First-principles data

compound  symmetry  method  hyperbolic window width [eV]  avg. Im ε_inter for λ from 800 to 2500 nm
Sr2Mg3Pd4  Cmce  r2SCAN  0.00  44